Calculated properties

r2SCAN+rVV10 gives Ba2MnTe3 (space group No. 62) (at 300 kelvin) a lattice thermal conductivity along the a axis within a single 100 nm grain of 0.94 W/mK, a lattice thermal conductivity along the b axis within a single 100 nm grain of 1.5 W/mK and a lattice thermal conductivity along the c axis within a single 100 nm grain of 0.84 W/mK.

r²SCAN gives CuGd3S7Si (space group No. 173) (at 300 kelvin) a lattice thermal conductivity along the a axis within a single 100 nm grain of 1.3 W/mK, a lattice thermal conductivity along the b axis within a single 100 nm grain of 1.3 W/mK and a lattice thermal conductivity along the c axis within a single 100 nm grain of 1.9 W/mK.